Computed values

r2SCAN+rVV10 gives BCl$_{3}$ adsorbate on Si(111) with a complete Si–F termination layer (coverage 0.87 × 10¹⁴ cm⁻², molecular state) (remark: an idealized termination; at best metastable, as a reacted form is lower in r2SCAN+rVV10) a minimum non-bonding separation of adsorbate Cl from surface F of 3.33 Å and a largest adsorption-induced change in B-Cl bond length of 0.002 Å.